the PbPo (001) surface (space group Fm3̄m) (9.9 Å film) was studied in HSE06, where its ionization energy equals 4.7 eV.
the VHfO₄ (100) surface (space group C2/m) (6.0 Å film) was studied in HSE06, where its ionization energy equals 6.8 eV.
A sheet of TiHf₃S₂Se₆ (space group C2) (1 layer) was studied in TASK, where its ionization energy equals 6.0 eV.
A sheet of CrLiBr₄ (space group P2/m) (1 layer) was studied in vdW-DF-C09, where its ionization energy equals 5.9 eV.
the HfIn₂O₅ (001) surface (space group Cmcm) (5.4 Å film) was studied in HSE06, where its ionization energy equals 6.3 eV.
Within LDA, the Ga₃NP₂ (010) surface (space group Imm2) (10.9 Å film) is found to have an ionization energy of 5.3 eV.
the MnRbCs₂O₄ (100) surface (space group Imm2) (15.7 Å film) was studied in HSE06, where its ionization energy equals 4.4 eV.
Within r²SCAN, a sheet of ZrMo2Se4Te2 (space group Cm) (1 layer) (remark: doubtful) is found to have an ionization energy of 5.1 eV.
the CsGeBiBr₆ (112̄0) surface (space group P312) (3.6 Å film) was studied in WC, where its ionization energy equals 5.9 eV.
the AlTlPo₂ (101) surface (space group I4/mcm) (5.4 Å film) was studied in r²SCAN, where its ionization energy equals 4.9 eV.
Within HISS+SOC, the TiCs₂F₄Cl₂ (010) surface (space group C2/m) (3.4 Å film) is found to have an ionization energy of 8.5 eV.
the CsO₂Cl (100) surface (space group Cmcm) (12.9 Å film) was studied in PBEsol+D3, where its ionization energy equals 4.4 eV.